Simulation summary

tetragonal Mn4Ni5Zn (space group P4/mmm, No. 123); r²SCAN (remark: metallic, and in good metals electrons carry most of the heat); ratio of bulk to shear moduli (K/G) 2.05; longitudinal wave speed cL 5.71 km/s; transverse speed of sound 3.10 km/s; average elastic wave velocity vm 3.46 km/s; Debye temperature θD 447 K; minimum lattice thermal conductivity 1.2 W/m·K